Simulation summary

SiO₂(101) (α-cristobalite, 4.9 single silanols/nm²), band of the O-H stretch of weakly hydrogen-bonded OH bonded to Si (the higher in wavenumber of 2 such; 3 modes per cell) at the reacting site before the step O-H* + MoCl5 → O-MoCl4* + HCl, simulation cell of 1.6 nm²; DFT (PBEsol) (remark: not checked against measurements); infrared intensity (per cell, field normal to the surface) 4.5 km/mol